{"formula": "Fe3 P4 Se2", "sg": "P2_1/c, #14", "xc": "r²SCAN", "magnetization M [μ_B/atom]": 0.00}